Calculated properties

Task: estimate the vdW-DF2 result for WCl$_5$ adsorbed on Ru(0001)-(2×2)-O with 0.25 ML O in hcp hollows (associative (non-dissociative) adsorption at 0.99 nm⁻²).
Answer: shortest bond from adsorbate W to surface O 2.04 Å